DFT results

| compound | symmetry | case | functional | remark | result |
|---|---|---|---|---|---|
| InPd2As | Pmn2_1 | - | PBEsol | - | electronic DOS in a window of about ±0.2 eV centered on the Fermi energy 0.280 states/eV per atom |
| ordered GaTe0.5S0.5 | R-3m | - | PET-OMAD-S (machine-learned potential) | - | formation enthalpy -0.3 eV per atom |
| ordered Sn0.25Si0.75C | P-43m | -0.5% uniaxial strain along [111] | GFN1-xTB (tight binding) | without LO-TO splitting | highest-frequency Γ mode without LO–TO splitting 732 cm⁻¹ |
| SiO2 | P1 | - | r²SCAN | - | energy relative to the C2 phase 0.00 meV per atom |
| Pd2Pt2GeSi3 | Pm | - | PET-OMat-S (machine-learned potential) | - | V/N 16 Å³/atom |
| B3NPAs | P3m1 | - | PBEsol | - | ρ 4.056 g/cm³; avg. NN distance r_NN 1.790 Å; lattice parameter a 3.090 Å; unit-cell parameter c 7.543 Å; avg. 1NN shell distance (B site) 1.869 Å |
| Hf2TiC3 | I4/mmm | - | PET-MAD-S 1.6 (machine-learned potential) | without LO-TO splitting | highest-frequency Γ mode without LO–TO splitting 687 cm⁻¹ |
| Sc2YN3 | P4/mmm | - | PBEsol | doubtful | elastic stiffness c44 145.5 GPa; VRH Poisson's ratio 0.199; longitudinal sound velocity v_l (polycrystalline) 8.818 km s⁻¹; v_t (polycrystal) 5.407 km s⁻¹; elastic-constant Debye temperature T_D 770.6 K |